1. Zr2PdH2 (I4/mmm), r2SCAN structure: LAK + Boltzmann transport with a constant mean free path (remark: not checked against measurements) orbital contribution to the transverse MR ratio (3-axis avg., B·λ = 100 T·nm) 1.2 %, orbital contribution to the transverse MR ratio (3-axis avg., B·λ = 1000 T·nm) 38 %, three-axis-averaged longitudinal orbital magnetoresistance at Bλ = 100 T·nm 0.50 %, three-axis-averaged longitudinal orbital magnetoresistance at Bλ = 1000 T·nm 12 %
2. hexagonal LiAu3Sn4 (P63mc), structure optimized with r2SCAN: LAK + Boltzmann transport with a constant mean free path (remark: not checked against measurements) orbital contribution to the transverse MR ratio (3-axis avg., B·λ = 100 T·nm) 1.8 %, orbital contribution to the transverse MR ratio (3-axis avg., B·λ = 1000 T·nm) 41 %, three-axis-averaged longitudinal orbital magnetoresistance at Bλ = 100 T·nm 0.59 %, three-axis-averaged longitudinal orbital magnetoresistance at Bλ = 1000 T·nm 7.7 %
3. tetragonal La3V2N6 (I4/mmm), structure optimized with r2SCAN: HSE06 + Boltzmann transport with a constant mean free path (remark: not checked against measurements) orbital contribution to the transverse MR ratio (3-axis avg., B·λ = 100 T·nm) 0.47 %, orbital contribution to the transverse MR ratio (3-axis avg., B·λ = 1000 T·nm) 31 %, three-axis-averaged longitudinal orbital magnetoresistance at Bλ = 100 T·nm 0.32 %, three-axis-averaged longitudinal orbital magnetoresistance at Bλ = 1000 T·nm 16 %
4. HfPdGe (P21/m), r2SCAN structure, axes b < a < c: HSE06 + Boltzmann transport with a constant mean free path (remark: not checked against measurements) orbital contribution to the transverse MR ratio (3-axis avg., B·λ = 100 T·nm) 3.0 %, orbital contribution to the transverse MR ratio (3-axis avg., B·λ = 1000 T·nm) 85 %, three-axis-averaged longitudinal orbital magnetoresistance at Bλ = 100 T·nm 1.8 %, three-axis-averaged longitudinal orbital magnetoresistance at Bλ = 1000 T·nm 31 %
5. tetragonal Hf3Sb (I-4), structure optimized with r2SCAN: HSE06 + Boltzmann transport with a constant mean free path (remark: not checked against measurements) orbital contribution to the transverse MR ratio (3-axis avg., B·λ = 100 T·nm) 2.1 %, orbital contribution to the transverse MR ratio (3-axis avg., B·λ = 1000 T·nm) 50 %, three-axis-averaged longitudinal orbital magnetoresistance at Bλ = 100 T·nm 0.93 %, three-axis-averaged longitudinal orbital magnetoresistance at Bλ = 1000 T·nm 19 %
6. L12 NbZn3, structure optimized with r2SCAN: HSE06 + Boltzmann transport with a constant mean free path (remark: not checked against measurements) orbital contribution to the transverse MR ratio (3-axis avg., B·λ = 100 T·nm) 0.57 %, orbital contribution to the transverse MR ratio (3-axis avg., B·λ = 1000 T·nm) 21 %, three-axis-averaged longitudinal orbital magnetoresistance at Bλ = 100 T·nm 0.19 %, three-axis-averaged longitudinal orbital magnetoresistance at Bλ = 1000 T·nm 4.6 %
7. hexagonal Zr5Sn3Si (P63/mcm), structure optimized with r2SCAN: LAK + Boltzmann transport with a constant mean free path (remark: not checked against measurements) orbital contribution to the transverse MR ratio (3-axis avg., B·λ = 100 T·nm) 4.0 %, orbital contribution to the transverse MR ratio (3-axis avg., B·λ = 1000 T·nm) 79 %, three-axis-averaged longitudinal orbital magnetoresistance at Bλ = 100 T·nm 1.9 %, three-axis-averaged longitudinal orbital magnetoresistance at Bλ = 1000 T·nm 24 %
8. orthorhombic Hf3Ni2Si3 (Cmcm), relaxed using the r2SCAN functional, a the shortest axis and c the longest: HSE06 + Boltzmann transport with a constant mean free path (remark: not checked against measurements) orbital contribution to the transverse MR ratio (3-axis avg., B·λ = 100 T·nm) 1.2 %, orbital contribution to the transverse MR ratio (3-axis avg., B·λ = 1000 T·nm) 21 %, three-axis-averaged longitudinal orbital magnetoresistance at Bλ = 100 T·nm 0.41 %, three-axis-averaged longitudinal orbital magnetoresistance at Bλ = 1000 T·nm 8.7 %
9. InTaS2 (P63/mmc), r2SCAN structure: r2SCAN + SOC + Boltzmann transport with a constant mean free path (remark: not checked against measurements; without dispersion, so weakly bound layers or chains may lie too far apart) orbital contribution to the transverse MR ratio (3-axis avg., B·λ = 100 T·nm) 1.4 %, orbital contribution to the transverse MR ratio (3-axis avg., B·λ = 1000 T·nm) 37 %, three-axis-averaged longitudinal orbital magnetoresistance at Bλ = 100 T·nm 0.28 %, three-axis-averaged longitudinal orbital magnetoresistance at Bλ = 1000 T·nm 3.7 %
10. tetragonal BaNi2Ge2 (I4/mmm), structure optimized with r2SCAN: r2SCAN + SOC + Boltzmann transport with a constant mean free path (remark: not checked against measurements) orbital contribution to the transverse MR ratio (3-axis avg., B·λ = 100 T·nm) 0.84 %, orbital contribution to the transverse MR ratio (3-axis avg., B·λ = 1000 T·nm) 24 %, three-axis-averaged longitudinal orbital magnetoresistance at Bλ = 100 T·nm 0.30 %, three-axis-averaged longitudinal orbital magnetoresistance at Bλ = 1000 T·nm 5.7 %
11. cubic zirconium(II) hydride, structure optimized with r2SCAN: HSE06 + Boltzmann transport with a constant mean free path (remark: not checked against measurements; the lattice has imaginary phonons at 295 K in one or more functionals) orbital contribution to the transverse MR ratio (3-axis avg., B·λ = 100 T·nm) 0.44 %, orbital contribution to the transverse MR ratio (3-axis avg., B·λ = 1000 T·nm) 24 %, three-axis-averaged longitudinal orbital magnetoresistance at Bλ = 100 T·nm 0.29 %, three-axis-averaged longitudinal orbital magnetoresistance at Bλ = 1000 T·nm 10 %
12. orthorhombic Pd3Bi (Pmma), r2SCAN-relaxed structure, c < b < a: HSE06 + Boltzmann transport with a constant mean free path (remark: not checked against measurements) orbital contribution to the transverse MR ratio (3-axis avg., B·λ = 100 T·nm) 3.0 %, orbital contribution to the transverse MR ratio (3-axis avg., B·λ = 1000 T·nm) 59 %, three-axis-averaged longitudinal orbital magnetoresistance at Bλ = 100 T·nm 1.7 %, three-axis-averaged longitudinal orbital magnetoresistance at Bλ = 1000 T·nm 23 %
13. cubic Li2AgSn (Fm-3m), structure optimized with r2SCAN: PBEsol + Boltzmann transport with a constant mean free path (remark: not checked against measurements; the lattice has imaginary phonons at 295 K in one or more functionals) orbital contribution to the transverse MR ratio (3-axis avg., B·λ = 100 T·nm) 0.59 %, orbital contribution to the transverse MR ratio (3-axis avg., B·λ = 1000 T·nm) 28 %, three-axis-averaged longitudinal orbital magnetoresistance at Bλ = 100 T·nm 0.29 %, three-axis-averaged longitudinal orbital magnetoresistance at Bλ = 1000 T·nm 12 %
14. ThSi2-type barium digermanide, structure optimized with r2SCAN: HSE06 + Boltzmann transport with a constant mean free path (remark: not checked against measurements) orbital contribution to the transverse MR ratio (3-axis avg., B·λ = 100 T·nm) 3.6 %, orbital contribution to the transverse MR ratio (3-axis avg., B·λ = 1000 T·nm) 81 %, three-axis-averaged longitudinal orbital magnetoresistance at Bλ = 100 T·nm 1.8 %, three-axis-averaged longitudinal orbital magnetoresistance at Bλ = 1000 T·nm 26 %
15. Zr3In (Pm-3m), r2SCAN structure: r2SCAN + SOC + Boltzmann transport with a constant mean free path (remark: not checked against measurements) orbital contribution to the transverse MR ratio (3-axis avg., B·λ = 100 T·nm) 1.5 %, orbital contribution to the transverse MR ratio (3-axis avg., B·λ = 1000 T·nm) 31 %, three-axis-averaged longitudinal orbital magnetoresistance at Bλ = 100 T·nm 0.77 %, three-axis-averaged longitudinal orbital magnetoresistance at Bλ = 1000 T·nm 11 %
16. L12 LuPt3, structure optimized with r2SCAN: PBEsol + Boltzmann transport with a constant mean free path (remark: not checked against measurements) orbital contribution to the transverse MR ratio (3-axis avg., B·λ = 100 T·nm) 0.88 %, orbital contribution to the transverse MR ratio (3-axis avg., B·λ = 1000 T·nm) 27 %, three-axis-averaged longitudinal orbital magnetoresistance at Bλ = 100 T·nm 0.60 %, three-axis-averaged longitudinal orbital magnetoresistance at Bλ = 1000 T·nm 22 %